Formula & Space group & System & Functional & Remark & Calculated band gap E$_g$ [eV] \\
\hline
KLaO$_2$ & R3m & - & DFT (r2SCAN) & - & 4.38 \\
Li$_2$BaMg$_2$Si$_2$ & R$\bar{3}$m & - & DFT (LDA) & - & 0.00 \\
CaNiF$_6$ & R$\bar{3}$ & - & DD-RSH-CAM & - & 8.19 \\
Li3Ga & Fm-3m & -1.2% biaxial strain in the (110) plane & WC & - & 0.00 \\
FeIrRh$_3$ & Cm & - & hybrid DFT (HSE06) & not the ground state & 0.00 \\
Pb$_2$MnTeO$_6$ & Fm$\bar{3}$m & - & LDA+U & not the ground state & 1.18 \\
alpha-strontium metasilicate & - & +2.4% biaxial strain in the (001) plane & DD-r2SCANH & - & 8.47 \\
AuIrS$_2$ & R$\bar{3}$m & - & r2SCAN0 & - & 2.99 \\
KNaLi$_2$Be$_4$P$_4$ & C2/m & - & hybrid DFT (HSE06) & - & 1.97 \\
InCl3 & R-3 & at 3 GPa & HSE06+D3(BJ) & - & 5.06 \\
BaLaNaS3 & Cmcm & - & PBE0 & - & 3.67 \\
HfAuIn & F$\bar{4}$3m & +1% biaxial strain in the (001) plane & hybrid DFT (HSE06) & - & 0.54 \\